We ran MS-B86bl on a neutral aluminum antisite on the niobium site (AlNb) (5-fold site) in AlNb2O8Sc (space group Cm) (relative to the pure elements, supercell of 36 atoms) (remark: doubtful: it includes the strain energy of another functional's geometry) and found that its defect formation energy is 4.34 eV. We ran MACE-MPA-0+D3(BJ) (machine-learned potential) on a neutral lanthanum vacancy (VLa) in lanthanum(III) phosphate (space group P21/c) (relative to the pure elements, supercell of 24 atoms) and found that its defect formation energy is 15.26 eV. When a neutral gallium vacancy (VGa) (site 6 of 7) in As2Ga7N2P3 (space group P1) (relative to the pure elements, supercell of 28 atoms) is calculated with PBEsol, the defect formation energy is 3.74 eV. We ran r²SCAN+D3(BJ)-ATM on a neutral titanium vacancy (VTi) (16-fold site) in Al6Ti7 (space group R-3m) (supercell size: 52 atoms, chemical potential limit: Ti-rich) and found that its defect formation energy is 3.01 eV. We ran mBEEF on a neutral B interstitial in Mg2Cu3Ge (space group R-3m) (24-atom cell, from the pure elements) (remark: doubtful: it includes the strain energy of another functional's geometry) and found that its defect formation energy is 2.89 eV. We ran r2SCAN on a neutral titanium vacancy (VTi) (site 2 of 2) in C2GePTi4 (space group P-6m2) (relative to the pure elements, supercell of 32 atoms) and found that its defect formation energy is 5.12 eV. When a neutral carbon self-interstitial (C_i) in CHf6N2 (space group P-31m) (relative to the pure elements, supercell of 27 atoms) is calculated with HSE06 (remark: doubtful: it includes the strain energy of another functional's geometry), the defect formation energy is -1.93 eV. We ran LDA on a neutral Na vacancy in Na3PoF (space group Pm-3m) (40-atom cell, from the pure elements) and found that its defect formation energy is 2.13 eV.